## hydroxylated (001) surface of anatase TiO2 with 4.7 terminal OH groups per nm², surface Ti atom (bonded to 5 O, and to O of the adsorbate; 1.7 Å below the adsorbate-free surface's top heavy atom) beside intact adsorbed MoO2Cl2, coverage 0.78 per nm²
PBEsol ΔSCF on r2SCAN+rVV10 geometries results
remark: its lab check passed, but had no case like this; the real surface's full reconstruction is left out; less sure for a transition metal in a compound
Ti 2p3/2 binding energy shift relative to the substrate peak: 0.16 eV